DFT results

rev-vdW-DF2 predicts that trigonal GaGe2SbSe5 (P3m1, #156) (constrained to the ScGe2SbSe5 lattice) (remark: doubtful: the gap is so narrow that the bands may be crossed or inverted) has a calculated direct band gap of 0.396 eV.